First-principles data

When AlMe3 adsorbed on α-cristobalite SiO2(101) with 4.9 NH2 per nm² (coverage 0.61 per nm², intact) is calculated with r2SCAN+rVV10 (remark: the surface is metastable, as it has a lower form), the deformation energy of the surface is 0.32 eV, the deformation energy of the adsorbate is 0.33 eV, the interaction energy of the deformed adsorbate and surface is -2.18 eV and the nonlocal dispersion term of the adsorption energy is -0.28 eV.
When HI adsorbed on amorphous Al2O3 with 7.2 OH per nm² (coverage 0.90 per nm², intact) is calculated with r2SCAN+rVV10 (remark: one small patch, and a learned potential made the glass; the surface is metastable, as it has a lower form; at best metastable, as a reacted form is lower in r2SCAN+rVV10), the deformation energy of the surface is 0.05 eV, the deformation energy of the adsorbate is 0.02 eV, the interaction energy of the deformed adsorbate and surface is -0.54 eV, the nonlocal dispersion term of the adsorption energy is -0.18 eV, the zero-point energy change on adsorption is 0.04 eV and the highest harmonic wavenumber of the adsorbate is 1819 cm-1.